Calculated properties

BiC6P2V3, two-dimensional (2D) nanosheet by SevenNet-l3i5 (machine-learned potential) (remark: doubtful: the cell and its end members may not have kept one structure) → E_mix (reference: BiVC2 and PVC2 sheets of the same type) -65.23 meV per atom
Bi2C6PV3, two-dimensional (2D) nanosheet by r²SCAN (remark: doubtful: it includes the strain energy of another functional's geometry) → E_mix (reference: BiVC2 and PVC2 sheets of the same type) -81.39 meV per atom